TaS2, two-dimensional crystal, two layers, turned 180°, S over S by PBE+D3(BJ) => WF 5.92 eV